Compound & System & Functional & Remark & E$_{upright}$/heaped − E$_{flat}$ [eV] \\
\hline
Sb_4 cluster on the clean wurtzite ZnO(10$\bar{1}$0) surface & unreacted with the surface & r²SCAN+rVV10 & this method missed its lab check; the flat form isn't level & 0.36 \\
Ti5 cluster on Rh(111) & unreacted with the surface & DFT (PBEsol) & the same calculation in r2SCAN+rVV10 missed its lab check; a larger cell may hold a lower, longer shape & 2.80 \\
Ta_4 cluster on α-cristobalite SiO$_2$(101) (2.4 OSiMe3/nm², 2.4 OH/nm²) & unreacted with the surface & HSE06+D3(BJ)//r²SCAN+rVV10 & the same calculation in r2SCAN+rVV10 missed its lab check; may include a change of the surface itself; an atom lies within the surface; the two forms lie at unlike depths, so it's no preference of shape; rests on an intact structure that is metastable against reacting with the surface; the flat form isn't level & -0.21 \\
a 6-atom Mn cluster on Ru(0001), with a quarter layer of O in hcp hollows (2×2) & unreacted with the surface & DFT (PBEsol) & the same calculation in r2SCAN+rVV10 missed its lab check; a larger cell may hold a lower, longer shape; rests on an intact structure that is metastable against reacting with the surface & 0.46 \\
Re5 cluster adsorbed on monolayer MoSe$_2$ & unreacted with the surface & rev-vdW-DF2 & the same calculation in r2SCAN+rVV10 missed its lab check & -1.81 \\
a 6-atom Bi cluster on hydroxylated monoclinic HfO2(-111), with 2.3 terminal OH and 2.3 bridging OH per nm² & unreacted with the surface & r²SCAN+rVV10 & this method missed its lab check & -1.48 \\
3-atom Rh cluster on the bare m-ZrO$_2$($\bar{1}$11) surface & unreacted with the surface & r²SCAN+rVV10 & this method missed its lab check & 0.29 \\
Au_n cluster (n = 6) adsorbed on a 1T-phase SnS$_2$ monolayer & unreacted with the surface & rev-vdW-DF2 & the same calculation in r2SCAN+rVV10 missed its lab check & -0.11 \\
a 5-atom Mn cluster on Mo(110) & unreacted with the surface & DFT (PBEsol) & the same calculation in r2SCAN+rVV10 missed its lab check & 1.02 \\
a 4-atom Mn cluster on Al(111) & unreacted with the surface & DFT (PBEsol) & the same calculation in r2SCAN+rVV10 missed its lab check & 0.39 \\
Mg_n cluster (n = 3) adsorbed on a 1T-phase PtSe$_2$ monolayer & unreacted with the surface & DFT (PBEsol) & the same calculation in r2SCAN+rVV10 missed its lab check; rests on an intact structure that is metastable against reacting with the surface & 0.32 \\
a 6-atom Bi cluster on bare MgO(100) & unreacted with the surface & DFT (PBEsol) & the same calculation in r2SCAN+rVV10 missed its lab check; the flat form isn't level & -1.68 \\
5-atom magnesium cluster on the bare (110) surface of rutile TiO$_2$ & unreacted with the surface & r²SCAN+rVV10 & this method missed its lab check; a larger cell may hold a lower, longer shape; depends on the slab's thickness & -0.08 \\
5-atom Pt cluster on the bare RuO$_2$(110) surface & unreacted with the surface & RPBE & the same calculation in r2SCAN+rVV10 missed its lab check; the slab's magnetism may be an artefact & -0.64 \\
3-atom Ni cluster on the bare TiC(100) surface & unreacted with the surface & RPBE & the same calculation in r2SCAN+rVV10 missed its lab check & 1.29 \\
Fe_4 cluster on the bare buckled-dimer Si(100) surface in its p(2×2) cell & unreacted with the surface & r²SCAN+rVV10 & this method missed its lab check; an atom lies within the surface; may include a change of the surface itself; the lowest form lies wholly beneath the top layer; the two forms lie at unlike depths, so it's no preference of shape; rests on an intact structure that is metastable against reacting with the surface; its magnetic state differs between methods; the flat form isn't level & 0.24 \\
a 5-atom Pd cluster on TiN(111), with a full layer of O in the places of the next N & unreacted with the surface & RPBE & the same calculation in r2SCAN+rVV10 missed its lab check; an idealized termination & -1.36 \\
5-atom Mg cluster on bare C54 TiSi$_2$, (001) face & unreacted with the surface & DFT (PBEsol) & the same calculation in r2SCAN+rVV10 missed its lab check; rests on an intact structure that is metastable against reacting with the surface; the thin slab distorts; the surface is metastable, as it has a lower form & 0.42 \\
a 6-atom Pt cluster on monolayer MoTe2 & unreacted with the surface & rev-vdW-DF2 & the same calculation in r2SCAN+rVV10 missed its lab check; rests on an intact structure that is metastable against reacting with the surface; the flat form isn't level & -0.61 \\
Sb_n cluster (n = 2) adsorbed on a 1T-phase HfS$_2$ monolayer & unreacted with the surface & HSE06+D3(BJ)//r²SCAN+rVV10 & the same calculation in r2SCAN+rVV10 missed its lab check & 0.16 \\
3-atom Fe cluster on single-layer hexagonal BN & unreacted with the surface & DFT (PBEsol) & the same calculation in r2SCAN+rVV10 missed its lab check & 0.71 \\
6-atom bismuth cluster on oxygen-covered W(110) (1/2 monolayer, three-fold hollows, 2×1) & unreacted with the surface & RPBE & the same calculation in r2SCAN+rVV10 missed its lab check; the flat form isn't level & 0.11 \\
4-atom Zn cluster on the bare GaAs(110) surface & unreacted with the surface & r²SCAN+rVV10 & this method missed its lab check; may include a change of the surface itself; the flat form isn't level & 0.37 \\
2-atom Re cluster on the bare AlN(10$\bar{1}$0) surface & unreacted with the surface & rev-vdW-DF2 & the same calculation in r2SCAN+rVV10 missed its lab check & 1.35 \\
Pd4 cluster on Pt(111) & unreacted with the surface & r²SCAN+rVV10 & this method missed its lab check; the program warned about an electronic state & 1.24 \\
a 4-atom Ag cluster on bare CoSi2(111), ending in a Si-Co-Si trilayer & unreacted with the surface & r²SCAN+rVV10 & this method missed its lab check & 0.74 \\
4-atom Pt cluster on the bare RuAl(110) surface & unreacted with the surface & DFT (PBEsol) & the same calculation in r2SCAN+rVV10 missed its lab check; a larger cell may hold a lower, longer shape & 1.43 \\
In_6 cluster on the bare buckled-dimer Ge(100) surface in its p(2×2) cell & unreacted with the surface & DFT (PBEsol) & the same calculation in r2SCAN+rVV10 missed its lab check; the flat form isn't level & 0.70 \\
a 3-atom Re cluster on a free monolayer of MoS2, with one top S in 16 missing & unreacted with the surface & DFT (PBEsol) & the same calculation in r2SCAN+rVV10 missed its lab check; rests on an intact structure that is metastable against reacting with the surface; the flat form isn't level & 0.36 \\